{"formula": "BaIrNiAs2", "sg": "I-4m2", "case": "neutral V_{Ni}, 25-atom simulation cell", "xc": "r2SCAN+rVV10", "average DOS within approximately ±0.4 eV of the Fermi level [states/eV per atom]": 0.742}
{"formula": "lithium niobate-type zinc metagermanate", "case": "In_{Ge}, 1 of 8 replaced", "xc": "r2SCAN+SOC", "computed maximum bandgap in the neighbourhood of the Fermi energy [eV]": 2.404, "computed E_gap (HOMO-LUMO) [eV]": 0.000}
{"formula": "CsKTe", "sg": "P4/nmm", "xc": "GGA-PBEsol", "Voigt–Reuss–Hill shear modulus [GPa]": 6.06, "Young's modulus (Voigt–Reuss–Hill average) [GPa]": 15.80, "elastic stiffness c11 [GPa]": 22.08, "elastic stiffness c12 [GPa]": 5.99, "elastic stiffness c13 [GPa]": 10.75, "elastic stiffness c33 [GPa]": 22.80}
{"formula": "LiMgH3", "sg": "R-3", "case": "Co_{Li}, 1 of 8 replaced", "xc": "r²SCAN", "ΔE_sub [eV]": 1.51}
{"formula": "rock salt indium mononitride", "case": "Se_{In}, 1 of 16 replaced", "xc": "HSE", "computed maximum bandgap in the neighbourhood of the Fermi energy [eV]": 0.782, "computed E_gap (HOMO-LUMO) [eV]": 0.000, "observed": "undoped InN (phase not stated): band gap = 0.7 eV (approximate, revised value)"}
{"formula": "BaPt2Al2", "sg": "I4/mmm", "xc": "r²SCAN", "lattice constant a [angstrom]": 4.241, "lattice parameter c [angstrom]": 12.04}
{"formula": "dicobalt triselenide (Co2Se3)", "sg": "R-3c", "xc": "HSE", "remark": "doubtful: it includes the strain energy of another functional's geometry", "formation enthalpy [eV atom⁻¹]": -0.33}
{"formula": "ordered Ta1.5Nb0.5IrAl3", "sg": "P3m1", "xc": "GGA-PBEsol", "V/N [Å³ per atom]": 15.2}
{"formula": "ThNiSi", "sg": "I41md", "case": "(110)-oriented surface, film thickness 4.3 Å", "xc": "HSE", "ionisation energy [eV]": 3.25}
{"formula": "potassium plumbite (K2PbO2)", "sg": "P-1", "case": "F_{O} (site 1 of 4), 1 of 16 replaced", "xc": "DD-r2SCANH", "remark": "doubtful", "computed maximum bandgap in the neighbourhood of the Fermi energy [eV]": 2.274}
{"formula": "WPd3Cu2", "sg": "P4/mmm", "case": "(110)-oriented surface, film thickness 7.8 Å", "xc": "r²SCAN", "work function Φ [eV]": 4.69}
{"formula": "HfTi2Te6", "sg": "P-31m", "xc": "rVV10", "formation enthalpy [eV atom⁻¹]": -0.68}
{"formula": "TiTa2Mo5", "sg": "I4/mmm", "case": "neutral Ti_{Ta}, 32-atom simulation cell", "xc": "HSE", "average DOS within approximately ±0.4 eV of the Fermi level [states/eV per atom]": 0.764}
{"formula": "Ni9Sn2Sb", "sg": "P4/mmm", "case": "Fe substituting for Ni (site 4 of 4), 1 in 36", "xc": "r2SCAN+rVV10", "remark": "doubtful: it includes the strain energy of another functional's geometry", "ΔE_sub [eV]": 0.66}
{"formula": "Ba2PdZn4Ge3", "sg": "C222", "case": "Ga_{Zn} (site 1 of 3), 1 of 12 replaced", "xc": "GGA-PBEsol", "lattice constant a [angstrom]": 6.301, "lattice constant b [angstrom]": 6.327, "lattice parameter c [angstrom]": 10.37, "⟨d⟩ from the doped site to its 4 NNs [angstrom]": 2.629, "relative change in volume per atom [%]": 0.451}
{"formula": "Ni9Hf7Ti2", "sg": "Cm", "xc": "GGA-PBEsol", "formation enthalpy [eV atom⁻¹]": -0.41}
{"formula": "Ti2WB2", "sg": "P4/mbm", "case": "(100)-oriented surface, film thickness 6.0 Å", "xc": "r²SCAN", "average DOS within approximately ±0.2 eV of the Fermi level [states/eV per atom]": 0.639}
{"formula": "PdAuAg6", "sg": "P-6m2", "case": "neutral V_{Ag} (site 2 of 2), relative to the pure elements, supercell of 24 atoms", "xc": "r2SCAN+SOC", "remark": "doubtful: it includes the strain energy of another functional's geometry", "defect formation energy [eV]": 1.02}
{"formula": "ordered Nb2W2.5Mo0.5", "sg": "P4/mmm", "xc": "GGA-PBEsol", "elastic stiffness c33 [GPa]": 432.5, "elastic stiffness c44 [GPa]": 83.50, "Poisson's ratio from the Hill-averaged bulk and shear moduli": 0.330, "polycrystalline longitudinal sound velocity [km/s]": 5.280, "polycrystalline transverse sound velocity [km/s]": 2.661, "θD from the mean sound velocity [K]": 350.5}
{"formula": "NbMoN", "sg": "P4/nmm", "case": "(100)-oriented surface, film thickness 7.7 Å", "xc": "HSE", "average DOS within approximately ±0.2 eV of the Fermi level [states/eV per atom]": 0.507}
{"formula": "Sr2SiO4", "sg": "Fddd", "case": "(010) surface, 7.6 Å film", "xc": "vdW-DF-cx", "computed E_gap [eV]": 2.16}
{"formula": "CaLa2ZrO6", "sg": "R3", "xc": "AM05", "computed maximum bandgap in the neighbourhood of the Fermi energy [eV]": 4.441, "computed E_gap (HOMO-LUMO) [eV]": 4.441}
{"formula": "Ag2CuSnS4", "sg": "I-4", "xc": "GGA-PBEsol", "formation enthalpy [eV atom⁻¹]": -0.25}
{"formula": "Ni2GaGeO6", "sg": "R3", "case": "Al_{Ga}, 1 of 4 replaced", "xc": "r²SCAN", "ΔE_sub [eV]": -2.97}